Q: What does LAK on r2SCAN geometries give for an O atom (bonded to 2 In and 1 Zn at 1.93 to 2.06 Å) in amorphous InGaZnO₄ with a low mass density of 5.53 g cm⁻³ (pristine structure from quench run 6) (remark: such values missed their lab check; a learned potential made the glass)?
A: The ¹⁷O C_Q is 4.77 MHz.